Calculated properties

- free pair of neutral germanium atoms, lowest potential curve found, separated-atom asymptote set to zero: scalar-relativistic PBE0 (remark: not checked against measurements) interaction energy ΔE_int at 1.2 Å 39.57 eV, interaction energy ΔE_int at 1.3 Å 24.66 eV, interaction energy ΔE_int at 1.4 Å 15.02 eV, interaction energy ΔE_int at 1.5 Å 8.687 eV, interaction energy ΔE_int at 1.6 Å 4.536 eV, interaction energy ΔE_int at 1.8 Å 0.115 eV
- an O vacancy in amorphous InGaZnO4 (cooled at 3 K/ps), 168-atom sample no. 6: DD-PBE0 (remark: a learned potential made the glass; not checked against measurements) energy separation EC − ET for the +2/0 transition between the lowest-energy sites of the two charge states 0.10 eV
- polar dissociation of an isolated CHClBr molecule to CHBr⁺ and Cl⁻ by electron impact: PBE0-D3(BJ)//ωB97X-D3(BJ) (remark: not checked against measurements) minimum energy thermochemically required for the reaction at 0 K 9.25 eV
- bare, unpassivated (110) RuAl, surface Al atom (bonded to 6 Ru and 3 Al, and to O of the adsorbate; level with the adsorbate-free surface's top heavy atom) beside adsorbed atomic O, θ = 1.00 nm⁻²: r²SCAN ΔSCF on r²SCAN+rVV10 geometries (remark: its lab check passed, but had no case like this; its calibration, in a metal, may not carry over) Al 2p3/2 XPS peak position on a Fermi-referenced binding-energy scale calibrated with one measured line 72.00 eV
- decomposition of surface-bound C2H2 to surface-bound CHC and hydrogen adatom on Co(0001): RPBE//rev-vdW-DF2 (remark: not checked against measurements) ΔE of reaction with adsorbates at infinite separation 0.34 eV
- In-Ga-Zn oxide (amorphous, 4:2:3 metal atomic ratio), O atom (bonded to 1 In and 2 Ga at 1.86 to 2.15 Å), quenched, defect-free, sample ID 2: r2SCAN (remark: such values missed their lab check; a learned potential made the glass) ¹⁷O quadrupole coupling constant (C_Q) 5.38 MHz, EFG tensor asymmetry 0.47
- EtSH adsorbed on bare CoSi2(111), ending in a Si-Co-Si trilayer, intact molecule, surface coverage 0.91 nm^-2: r²SCAN+rVV10 d_min(S_ads-Co_surf) 2.23 angstrom, maximum change in S–C bond length upon adsorption 0.021 angstrom, maximum change in S–H bond length upon adsorption 0.014 angstrom
- InGaZnO4 (space group R3m) doped with 3.1×10²¹ cm⁻³ Lu on 25% of the Ga sites, gallium and zinc occupying different crystal layers, neutral dopant superlattice, r2SCAN cell parameters of the undoped host, SOC excluded: TASK on r²SCAN geometries (remark: not checked against measurements) relative conduction band velocity at EF assuming one electron per dopant (doped over undoped, with the dopant-array band-folding correction) 1.04, unfolded conduction band (CB) weight at the Fermi level for an electron density equal to the dopant density 91 %, lutetium admixture in the conduction band at the level reached if each dopant gave one electron 1.7 %, projected weight of the undoped conduction band on the atom to be replaced, at the level one electron per dopant would reach 4.8 %
- INT2 for Y–O cleavage by H3PO4 in the Y2O3 cluster model Y(OH)2(H2O)-OY(OH)2(H2O) in aqueous solution, 3 further explicit waters, etchant at 1 mol/L, a path on which the metal first binds the new group; at this point: with the bond whole and a new group other than water on the metal: ωB97M-V/SMD//B3LYP-D4 Y–O(leaving group) Wiberg bond index 0.46, partial charge on the central Y from IAO population analysis 1.39 e, net atomic charge of the leaving O from IAO population analysis -0.82 e
- surface reaction Al(C2H5)2* + TiF4* ⟶ Al(C2H5)2F* + TiF3* on the Al-terminated Al3Ti(110) slab: harmonic transition-state theory on r²SCAN+rVV10//rev-vdW-DF2 (remark: the same calculation in rev-vdW-DF2 missed its lab check on barriers; may include the slab's own magnetism; further bonds break past the saddle) log10 of the site-normalized backward rate constant in s⁻¹ at unit coverages, 300 °C 10.8
- bare Cu(111) surface, dicarbonyl(cyclopentadienyl)(ethyl)ruthenium adsorbed, cell footprint 0.88 nm², gas pressure set to 10 Pa: transition-state theory on optB88-vdW//r²SCAN+rVV10 (remark: not checked against measurements) log10 of the equilibrium fractional coverage by the intact molecule at 250 °C, ignoring reactions -6.0
- gas-phase dissociation SbH2(tBu)⁻ → SbH2 + tBu⁻: ωB97M-V//ωB97X-D3(BJ) (remark: not checked against measurements; the ion is at best metastable) energy of dissociation at 0 K 1.61 eV
- O vacancy in the vicinity of the a-InGaZnO4/a-SiO2 interface (model no. 2), 0.5 Å from interface 2 in a-InGaZnO4, coordinated by 2 In and 1 Si: HSE06 (remark: one site in one model; one charge is only metastable; the glass itself may hold the carrier; the defect moves or rebonds away from this site; not converged with the cell's size; a lower structure may be missing; this method missed its lab check; includes rebonding) mass-weighted displacement ΔQ between charge states +2 and 0 28.9 amu^½ Å
- gas-phase dissociative ionization e⁻ + Ru(CO)4(thf) → Ru(CO)4⁺ + THF + 2 e⁻, thf: tetrahydrofuran: r²SCAN-D4//ωB97X-D3(BJ) (remark: not checked against measurements) minimum energy thermochemically required for the reaction at 0 K 8.42 eV
- wurtzite AlN with Zn on 25% of the cation sites and Ta on 12.5% of the cation sites, stress-free, one quasi-random Al30Zn12Ta6N48 cell: LDA open-circuit LA velocity along c, vL^D 7.61 km/s
- bare Ru(0001), HfCl4 adsorbed on a full inhibitor layer of pivalic acid (bound by tBuCOOH → C5H9O2* + ½ H2; 3.8 per nm²), 1.57 nm² cell, gas at 10 Pa: transition-state theory on optB88-vdW//r²SCAN+rVV10 (remark: not checked against measurements; with estimated vibrations) log10 of the equilibrium fractional coverage by the intact molecule at 250 °C, ignoring reactions -6.9
- a-Al2O3 with a surface OH coverage of 7.2 per nm², reaction OH* + Hacac → acac* + H2O (Hacac = acetylacetone (enol)), simulation cell cross-section 1.11 nm²: r²SCAN+rVV10 (remark: one patch of a glass that a learned potential made; other bonds change too; the slab has a lower form) length of the new Al-O bond in the product 1.80 angstrom
- Mo(110), with half a layer of O in threefold hollows (2×1), one impact of a neutral 25 eV Ar atom, incident along the normal, aimed at a point 0.1 Å from the highest Mo atom, on a line that passes 1.77 Å from O 1.1 Å above the top and 1.78 Å from O 1.1 Å above the top, slab at 0 K, depths below the host's highest atom, negative above it: r²SCAN molecular dynamics (remark: one trajectory, not a mean) increase in potential energy at t = 1.2 fs -0.03 eV, increase in potential energy at t = 7.1 fs 0.03 eV, increase in potential energy at t = 13 fs 0.65 eV, increase in potential energy at t = 19.1 fs 3.22 eV, increase in potential energy at t = 27.8 fs 16.75 eV, increase in potential energy at t = 29.3 fs 17.37 eV
- gas-phase reaction SiCl3(SH)⁻ → SiCl3⁻ + SH: ωB97M-V//ωB97X-D3(BJ) (remark: not checked against measurements) energy of dissociation at 0 K 1.45 eV
- SiCl2SiCl3 adsorbate on the silicon-terminated (112) face of tetragonal-phase WSi2: rev-vdW-DF2 (remark: this method missed its lab check; some starts fell apart, so it may be short-lived) formation energy E_f with respect to gaseous HCl, SiH4 and H2 -5.38 eV
- amorphous In-Ga-Zn oxide (In:Ga:Zn = 1:4:1), hydroxyl's H at interstitial H (charge -1; with two electrons trapped on metals): HSE06 on r²SCAN geometries (remark: such values missed their lab check, which had only other elements; a learned potential made the glass; some sites may ionize in a larger cell; some sites include a lasting rearrangement of the glass; most sites are probably less stable than at charge +1) magnitude of the ²H NQCC C_Q, 8-site average 0.233 MHz, smallest ²H NMR quadrupolar coupling magnitude C_Q in a set of 8 sites 0.200 MHz, largest ²H NMR quadrupolar coupling magnitude C_Q in a set of 8 sites 0.298 MHz, 1σ scatter of absolute ²H C_Q values over 8 sites 0.040 MHz
- F on O's site in amorphous Ga-Zn oxide (Ga:Zn = 2:1), at an O site originally bonded to Ga at 1.84 Å, Ga at 1.86 Å, Ga at 1.87 Å, Fermi level at the conduction band minimum, against ½F2 and ½O2: r2SCAN (remark: a learned potential made the glass; not checked against measurements; one site in one model) ΔEf (charge +1) 0.31 eV
- an O vacancy with added N near the interface of amorphous Al2O3 on amorphous In3GaZn2O8, 0.4 Å into the amorphous In3GaZn2O8 from interface 1: HISS (remark: one site in one model; the glass itself may hold the carrier; the same calculation in HSE06 missed its lab check) Fermi level above the amorphous In3GaZn2O8 VBM at which charge states 0 and -1 have equal formation energy 2.97 eV
- AlHI adsorbate on Al-terminated γ-TiAl (110): RPBE//rev-vdW-DF2 (remark: the same calculation in rev-vdW-DF2 missed its lab check; some starts fell apart, so it may be short-lived) ΔEf vs. Al(s) and HI(g) -1.67 eV